formula & system & functional & remark & result \\
\hline
neutral He atom interacting with a neutral Ge atom in vacuum & energy: CM frame, scattering: classical, potential: repulsive part, state: lowest found & scalar-relativistic Hartree-Fock & not checked against measurements & transport cross section at 100 eV 1.36 Å²; transport cross section at 300 eV 0.637 Å²; transport cross section at 1000 eV 0.240 Å²; transport cross section at 3000 eV 0.0871 Å² \\
an isolated pair of neutral Ge and Se atoms & lowest electronic state found, classical scattering by the repulsive part of the potential, by centre-of-mass energy & scalar-relativistic CCSD(T) & not checked against measurements & transport cross section at 100 eV 3.89 Å²; transport cross section at 300 eV 2.43 Å² \\
neutral Be atom interacting with a neutral Ar atom in vacuum & energy: CM frame, scattering: classical, potential: repulsive part, state: lowest found & scalar-relativistic r2SCAN & not checked against measurements & transport cross section at 100 eV 1.97 Å²; transport cross section at 300 eV 0.893 Å²; transport cross section at 1000 eV 0.340 Å²; transport cross section at 3000 eV 0.117 Å² \\
neutral S atom interacting with a neutral Sc atom in vacuum & energy: CM frame, scattering: classical, potential: repulsive part, state: lowest found & scalar-relativistic MP2 & not checked against measurements; less sure, as one determinant describes the pair poorly & transport cross section at 100 eV 3.28 Å²; transport cross section at 300 eV 1.94 Å²; transport cross section at 1000 eV 0.877 Å²; transport cross section at 3000 eV 0.384 Å² \\
neutral Cr atom interacting with a neutral Tl atom in vacuum & energy: CM frame, scattering: classical, potential: repulsive part, state: lowest found & scalar-relativistic MP2 & not checked against measurements; less sure, as one determinant describes the pair poorly & transport cross section at 100 eV 4.82 Å² \\
an isolated pair of neutral B and Cl atoms & lowest electronic state found, classical scattering by the repulsive part of the potential, by centre-of-mass energy & scalar-relativistic LDA & not checked against measurements & transport cross section at 100 eV 1.93 Å²; transport cross section at 300 eV 0.948 Å²; transport cross section at 1000 eV 0.376 Å²; transport cross section at 3000 eV 0.137 Å² \\
an isolated pair of neutral Mn and Ni atoms & lowest electronic state found, classical scattering by the repulsive part of the potential, by centre-of-mass energy & scalar-relativistic PBE0 & not checked against measurements & transport cross section at 100 eV 3.07 Å²; transport cross section at 300 eV 1.91 Å²; transport cross section at 1000 eV 1.03 Å²; transport cross section at 3000 eV 0.550 Å² \\
neutral K atom interacting with a neutral Rh atom in vacuum & energy: CM frame, scattering: classical, potential: repulsive part, state: lowest found & scalar-relativistic LDA & not checked against measurements & transport cross section at 100 eV 3.75 Å²; transport cross section at 300 eV 2.38 Å²; transport cross section at 1000 eV 1.31 Å²; transport cross section at 3000 eV 0.645 Å² \\
an isolated pair of neutral Be and Zn atoms & lowest electronic state found, classical scattering by the repulsive part of the potential, by centre-of-mass energy & scalar-relativistic PBE0 & not checked against measurements & transport cross section at 100 eV 1.79 Å²; transport cross section at 300 eV 0.949 Å²; transport cross section at 1000 eV 0.396 Å²; transport cross section at 3000 eV 0.156 Å² \\
an isolated pair of neutral Br and Ba atoms & lowest electronic state found, classical scattering by the repulsive part of the potential, by centre-of-mass energy & scalar-relativistic CCSD(T) & not checked against measurements; a point of its curve is missing; less sure, as one determinant describes the pair poorly & transport cross section at 1000 eV 1.85 Å²; transport cross section at 3000 eV 0.963 Å² \\
neutral Rh atom interacting with a neutral La atom in vacuum & energy: CM frame, scattering: classical, potential: repulsive part, state: lowest found & scalar-relativistic Hartree-Fock & not checked against measurements & transport cross section at 100 eV 5.08 Å²; transport cross section at 300 eV 3.45 Å²; transport cross section at 1000 eV 2.01 Å²; transport cross section at 3000 eV 1.09 Å² \\
neutral Fe atom interacting with a neutral Kr atom in vacuum & energy: CM frame, scattering: classical, potential: repulsive part, state: lowest found & scalar-relativistic LDA & not checked against measurements & transport cross section at 100 eV 3.77 Å²; transport cross section at 300 eV 2.36 Å²; transport cross section at 1000 eV 1.29 Å²; transport cross section at 3000 eV 0.648 Å² \\